Computed values

| crystal | symmetry | system | method | remark | me* [m_e] |
|---|---|---|---|---|---|
| AuLa2LiO2S2 | No. 115 | - | PBEsol | - | 0.33 |
| ScSiNO2 | Imma | - | r2SCAN | - | 0.87 |
| CoRb3H6 | No. 225 | - | TASK | - | 0.84 |
| HfSrBaS4 | No. 65 | +1% isotropic strain within the (001) plane | LDA | doubtful | 0.24 |
| Sc2Ca3O6 | No. 139 | - | SG4 | - | 1.48 |
| ZnBa2O3 | No. 71 | uniaxial strain ∥ [100]: -1% | HSE06 | - | 0.61 |
| post-aragonite CaCO3 | - | P = 4 GPa | PBEsol | doubtful | 1.73 |
| HgCoC4N4Se4 | I-4 | -1.6% biaxial strain in the (001) plane | HSE06 | - | 3.64 |
| CsZnAs3O6 | R3 | - | LDA | - | 0.95 |
| Hf4Y3LaO14 | No. 166 | -1.5% isotropic strain within the (0001) plane | vdW-DF2 | - | 0.70 |
| ZrS3 | No. 11 | uniaxial strain ∥ [001]: -2.25% | r2SCAN+rVV10 | - | 0.77 |
| YAlO3 | Pnma | +1% biaxial strain in the (001) plane | PBEsol | doubtful | 1.63 |
| CsScSSe | R3m | - | SCAN+rVV10 | - | 0.53 |
| CaAsP2 | P-1 | - | r2SCAN | doubtful | 0.35 |
| TaSrNO2 | No. 26 | +2% [010] uniaxial strain, lateral dimensions fixed | WC | - | 0.74 |
| Sb2Si3S9 | No. 176 | -2% isotropic strain within the (0001) plane | r2SCAN+D3(BJ) | - | 0.69 |